Simulation summary

| Compound | Symmetry | System | Theory | avg. NN distance rNN [Å] | First-shell ⟨d⟩ at the Au site [Å] |
|---|---|---|---|---|---|
| Au3BiTe4 | No. 12 | constrained to the Ag3BiTe4 lattice | r²SCAN | 2.827 | 2.873 |